Simulation summary

* In substituting for one Ti atom 0.6 Å beneath the Si/Ti-terminated (131) surface of C54 TiSi2, axes a < b < c, In relaxes off the site: rev-vdW-DF2 (remark: this method missed its lab check on pure metals) substitution energy of In for Ti (In referenced to gas-phase InH3 minus 3/2 H2, Ti to solid Ti) 0.17 eV, E_segr from a like site at 4.6 Å depth to this site (negative if exothermic) -1.50 eV
* TiN(100) with one Ti at 2.2 Å depth replaced by Mn: rev-vdW-DF2 (remark: this method missed its lab check on pure metals) substitutional incorporation energy of an isolated Mn atom, with the displaced Ti placed in solid Ti -0.70 eV, E_segr from a like site at 4.2 Å depth to this site (negative if exothermic) -0.23 eV
* substitutional Sc at the Pt site 1.0 Å below the Si-terminated PtSi(011) surface, axes b < a < c, Sc relaxes off the site: BEEF-vdW on rescaled rev-vdW-DF2 geometries (remark: the same calculation in rev-vdW-DF2 missed its lab check on pure metals) formation energy of substitutional Sc on the Pt site (referenced to the elemental solids) -0.04 eV, E_segr from a like site at 4.0 Å depth to this site (negative if exothermic) -0.39 eV
* Mo substituted for one Ta atom 3.3 Å beneath the N-terminated (10-11) surface of ε-TaN: RPBE on rescaled rev-vdW-DF2 geometries (remark: the same calculation in rev-vdW-DF2 missed its lab check on pure metals) formation energy of substitutional Mo on the Ta site (referenced to the elemental solids) 1.20 eV
* Rh substituting for one Ti atom at a depth of 3.1 Å in Si/Ti-terminated TiSi(210), axes b < c < a: RPBE on rescaled rev-vdW-DF2 geometries (remark: the same calculation in rev-vdW-DF2 missed its lab check on pure metals) formation energy of substitutional Rh on the Ti site (referenced to the elemental solids) 1.05 eV, E_segr from a like site at 5.1 Å depth to this site (negative if exothermic) -0.05 eV
* S substituting for one Si atom at a depth of 2.3 Å in Mo/Si-terminated tetragonal MoSi2(110): RPBE on rescaled rev-vdW-DF2 geometries (remark: the same calculation in rev-vdW-DF2 missed its lab check on pure metals) substitution energy of S for Si (S referenced to gas-phase H2S minus H2, Si to solid Si) 1.49 eV, E_segr from a like site at 4.5 Å depth to this site (negative if exothermic) -0.22 eV
* Si-terminated NiSi2(111) slab with Pd substituted at one Si site 3.0 Å below the surface: r²SCAN+rVV10 on rescaled rev-vdW-DF2 geometries (remark: the same calculation in rev-vdW-DF2 missed its lab check on pure metals) formation energy of substitutional Pd on the Si site (referenced to the elemental solids) -0.28 eV, E_segr from a like site at 4.6 Å depth to this site (negative if exothermic) 0.15 eV
* Ir in place of one Al atom 4.0 Å below the Al-terminated Al3Ti(110) surface, Ir relaxes off the site: rev-vdW-DF2 (remark: this method missed its lab check on pure metals) formation energy of substitutional Ir on the Al site (referenced to the elemental solids) 0.28 eV
* Ag in place of one Ni atom in the top plane of the ferromagnetic Ni(111) surface: BEEF-vdW on rescaled rev-vdW-DF2 geometries (remark: the same calculation in rev-vdW-DF2 missed its lab check on pure metals) incorporation energy of Ag in place of Ni with respect to crystalline Ag and ferromagnetic crystalline Ni 0.13 eV, E_segr from a like site at 4.0 Å depth to this site (negative if exothermic) -1.10 eV
* C in place of one Al atom in the top plane of the Al-terminated NiAl(100) surface, C relaxes off the site: rev-vdW-DF2 (remark: this method missed its lab check on pure metals; the clean slab may be magnetic) ΔE_sub for C replacing Al, with μ(C) = E(CH4, gas) − 2 E(H2, gas) and μ(Al) = E(solid Al) per atom 2.68 eV
* single fluorine atom substituted into the ruthenium lattice 4.4 Å beneath the (10-11) face: r²SCAN+rVV10 on rescaled rev-vdW-DF2 geometries (remark: the same calculation in rev-vdW-DF2 missed its lab check on pure metals) substitution energy of F for Ru (F referenced to gas-phase HF minus ½ H2, Ru to solid Ru) 4.41 eV
* Pd in place of one Ta atom 2.2 Å below the Ta(110) surface: rev-vdW-DF2 (remark: this method missed its lab check on pure metals) formation energy of substitutional Pd on the Ta site (referenced to the elemental solids) -0.27 eV, E_segr from a like site at 4.6 Å depth to this site (negative if exothermic) 0.55 eV
* Sb on Ti's site in amorphous TiSi, mean over sites: r2SCAN meta-GGA (remark: not checked against measurements; a learned potential made the glass) ΔE_sub, reference: bulk Sb, bulk Ti 2.26 eV
* Zn substituting for one Ru atom at a depth of 2.1 Å in Al/Ru-terminated RuAl(110): r²SCAN+rVV10 on rescaled rev-vdW-DF2 geometries (remark: the same calculation in rev-vdW-DF2 missed its lab check on pure metals; the slab may have a lower magnetic state) formation energy of substitutional Zn on the Ru site (referenced to the elemental solids) 0.25 eV, E_segr from a like site at 4.2 Å depth to this site (negative if exothermic) -0.21 eV
* Mg on Ta's site in amorphous TaB2, mean over sites: RPBE on r²SCAN geometries (remark: not checked against measurements; a learned potential made the glass) ΔE_sub, reference: bulk Mg, bulk Ta 1.35 eV
* Sn on W's site in amorphous Ru46W28N26, mean over sites: RPBE on r²SCAN geometries (remark: not checked against measurements; a learned potential made the glass; only 2 sites gave a value) ΔE_sub, reference: bulk Sn, bulk W 1.68 eV
* single Sc-for-Al substitution 2.1 Å under the mixed Al–Co termination of CoAl(110): RPBE on rescaled rev-vdW-DF2 geometries (remark: the same calculation in rev-vdW-DF2 missed its lab check on pure metals) formation energy of substitutional Sc on the Al site (referenced to the elemental solids) 0.70 eV, E_segr from a like site at 4.1 Å depth to this site (negative if exothermic) -0.05 eV
* Hf at an Ta site in a-Ir45Ta55, mean over sites: PBEsol on r²SCAN geometries (remark: not checked against measurements; a learned potential made the glass; only 2 sites gave a value) ΔE_sub, reference: bulk Hf, bulk Ta 0.12 eV
* Zr at an Ru site in a-Ru80P20, mean over sites: r2SCAN meta-GGA (remark: not checked against measurements; a learned potential made the glass) ΔE_sub, reference: bulk Zr, bulk Ru -1.65 eV
* Nb at an W site in a-Ta40W35Si25, mean over sites: RPBE on r²SCAN geometries (remark: not checked against measurements; a learned potential made the glass; only 2 sites gave a value) ΔE_sub, reference: bulk Nb, bulk W -0.34 eV
* one zirconium atom incorporated on the silicon sublattice in the outermost plane of the silicon-terminated (011) face of IrSi, axes b < a < c: rev-vdW-DF2 (remark: this method missed its lab check on pure metals) formation energy of substitutional Zr on the Si site (referenced to the elemental solids) -0.15 eV
* P at an Ta site in a-Ta75Si25, mean over sites: PBEsol on r²SCAN geometries (remark: not checked against measurements; a learned potential made the glass) ΔE_sub, reference: bulk P, bulk Ta -0.42 eV
* substitutional As at the Zr site 1.1 Å below the Si-terminated ZrSi2(021) surface, axes c < a < b, As relaxes off the site: RPBE on rescaled rev-vdW-DF2 geometries (remark: the same calculation in rev-vdW-DF2 missed its lab check on pure metals; metastable, as a structure with a displaced host atom lies lower) substitution energy of As for Zr (As referenced to gas-phase AsH3 minus 3/2 H2, Zr to solid Zr) 2.94 eV
* Pd at an Mo site in a-MoN, mean over sites: r2SCAN meta-GGA (remark: not checked against measurements; a learned potential made the glass) ΔE_sub, reference: bulk Pd, bulk Mo 1.89 eV